DFT results

## corundum (aluminium oxide), Ni substitutional on Al, charge -1, spin 1, about C3 symmetry, nucleus: Al with 6 O at 1.86 to 1.98 Å, 3.49 Å from the atom with the most spin, mean of 3 alike
DD-PBE0 on HSE06 geometries results
²⁷Al quadrupolar coupling constant: -4.11 MHz
spin density integrated over the atom's Voronoi cell: 0.001 electrons

## wurtzite AlN (space group P63mc), interstitial N next to interstitial N, charge -1, spin 1/2, about C1 symmetry, nucleus: Al with 5 N at 1.93 to 2.04 Å, 2.04 Å from the atom with the most spin
DD-PBE0 on HSE06 geometries results
²⁷Al quadrupolar coupling constant: -1.99 MHz
spin density integrated over the atom's Voronoi cell: 0.015 electrons